Calculated properties

ZrTe (space group P-6m2), +1.2% uniaxial strain along [0001]; r2SCAN meta-GGA; mean transverse strain: -0.492 %
ordered Sc0.5Al0.5N (space group No. 123), -1.5% uniaxial strain along [110]; DFT (PBEsol); mean transverse strain: 0.371 %
silver subfluoride (Ag2F) (space group No. 164), +2% uniaxial strain along [1-100]; DFT (PBEsol); mean transverse strain: -0.637 %
Al2N3Sc (space group No. 119), -1.5% uniaxial strain along [110]; DFT (PBEsol); mean transverse strain: 0.595 %